{"compound": "CsLiMgTe2", "space_group": "I-4m2", "method": "PET-MAD-S 1.6+D3(BJ) (machine-learned potential)", "enthalpy of formation [eV atom⁻¹]": -1.30}
{"compound": "CuAuZnPbSe4", "space_group": "I-4", "method": "r²SCAN", "enthalpy of formation [eV atom⁻¹]": -0.32}